First-principles data

Q: What does rev-vdW-DF2 give for the band of the C-C stretch of CH3 bonded to C (mixed with the C-C stretch of C bonded to three C and Ru; skeletal bend at Ru bonded to six C and O; the lower in wavenumber of 2 such; one mode per cell) at the reacting site after the step Ru(dmbd)(CO)3 → Ru(dmbd)(CO)2* + CO (dmbd = 2,3-dimethylbutadiene) on hydroxylated α-Al2O3(0001) slab bearing 15.3 bridging OH per square nanometer of surface (lateral cell size 1.4 nm²) (remark: such values missed their lab check in r2SCAN+rVV10; the product may have lower forms)?
A: The harmonic wavenumber is 720 cm-1.

Task: estimate the rev-vdW-DF2 result for the reaction Mo(CH2CHCH2)Cp(CO)2* → Mo(CH2CHCH2)Cp(CO)* + CO* on Mo(110) precovered with 4.6 NH per nm² (simulation cell of 1.75 nm² in the surface plane) (remark: this method missed its lab check on clean surfaces' barriers; the barrier may be too high, as the path starts above the reactants' lowest state).
Answer: activation barrier from the adsorbed reactant 0.67 eV, energy of the transition state relative to the gas-phase reactant -4.10 eV and energy of the transition state less that on the clean surface, both relative to the gas 0.69 eV

Task: estimate the r2SCAN+rVV10 result for a single Zn adatom at a close-packed step on the Ag(100) surface (remark: this method missed its lab check on barriers).
Answer: hopping barrier on the upper terrace 0.403 eV, hopping barrier along the step's foot 0.329 eV, Ehrlich-Schwoebel barrier by a hop (descent saddle less terrace saddle) 0.149 eV, barrier for descending the step by exchange, from its upper edge 0.390 eV and Ehrlich-Schwoebel barrier by exchange (descent saddle less terrace saddle) 0.074 eV

Task: estimate the HSE06 on r2SCAN geometries result for an O atom (bonded to 4 In; 3.20 Å from the defect) at an O vacancy with one H 2.1 Å away (charge -1; as H on metal; the missing O was bonded to 2 In and 2 Zn; the metals nearest to the vacant site are In at 1.4 Å, Zn at 2.2 Å, Zn at 2.6 Å, Zn at 2.7 Å and In at 2.7 Å) in amorphous 5:1:6 indium-gallium-zinc oxide (remark: such values missed their lab check; a learned potential made the glass; the structure isn't a minimum in HSE06; it may ionize in a larger cell; metals trap two of the electrons, and in HSE06 such forms are almost never as stable as charge +1).
Answer: quadrupole coupling C_Q of ¹⁷O 4.38 MHz

Q: What does RPBE//r2SCAN+rVV10 give for the removal of one surface atom as AlBr3(g) on Br-covered Al(100) at a coverage of 6.3 Br atoms/nm², starting from the clean surface (lateral cell area of 1.27 nm²) (remark: not checked against measurements; a rebuilt layer, which a real surface needn't reach; an upper bound)?
A: The removal energy (at the easiest site found, with any ligands taken from the surface) is 0.67 eV.

Task: estimate the HSE06 ΔSCF on r2SCAN+rVV10 geometries result for an O atom (in C4H10AlO; bonded to C and Al; accepting 2 H bonds from O) of the adsorbed product of the step O-H* + AlMe2(OiPr) → O-AlMe(OiPr)* + CH4 on amorphous SiO2 surface with OH at an areal density of 4.1 nm⁻² (coverage 0.69 × 10¹⁴ cm⁻²) (remark: its lab check passed, but had no case like this; one small patch, and a learned potential made the glass; the surface is metastable, as it has a lower form; the product may have lower forms).
Answer: core-level O 1s binding energy (from the vacuum level of the adsorbate-free surface, calibrated to one measured line) 537.03 eV and core-level O 1s binding-energy shift (relative to the substrate's own line) -1.14 eV

Q: What does r2SCAN molecular dynamics give for the recoil ejection of H from the surface of H/Si(100) at a coverage of 1.7 nm⁻² (substrate initially bare with p(2×2) buckled dimers) (outward normal impulse on an outermost hydrogen atom bound to 1 surface silicon atom, 1.18 nm² simulation cell at 0 K) (remark: not checked against measurements)?
A: The outward kinetic energy left to the H once it has escaped (estimated after a recoil of 3.689 eV) is 0.09 eV and the outward kinetic energy left to the H once it has escaped (estimated after a recoil of 5.189 eV) is 1.64 eV.

Task: estimate the LAK on r2SCAN geometries result for an In atom (bonded to 5 O at 2.03 to 2.13 Å) in amorphous indium-gallium oxide (2:1 In:Ga) (melt-quench model no. 5, without defects) (remark: such values missed their lab check, which had only other elements; a learned potential made the glass).
Answer: quadrupole coupling C_Q of ¹¹⁵In 139 MHz